Computed values

GaPSe2S2 (P1) was studied in r²SCAN+rVV10 and r²SCAN (remark: signs depend on the cell's orientation), where its piezoelectric stress coefficient (e31) equals -0.08 C/m², its piezoelectric stress coefficient (e32) equals 0.10 C/m², its piezoelectric stress coefficient (e33) equals 0.00 C/m², its piezoelectric stress coefficient (e34) equals 0.01 C/m², its piezoelectric stress coefficient (e35) equals -0.06 C/m² and its piezoelectric stress coefficient (e36) equals 0.11 C/m². Within r²SCAN+rVV10 and HSE06, MgMnGa4Se8 (magnesium manganese gallium selenide) (P-4, #81) (remark: signs depend on the cell's orientation) is found to have a piezoelectric stress coefficient (e14) of 0.10 C/m², a piezoelectric stress coefficient (e15) of 0.01 C/m², a piezoelectric stress coefficient (e31) of -0.01 C/m² and a piezoelectric stress coefficient (e36) of 0.16 C/m².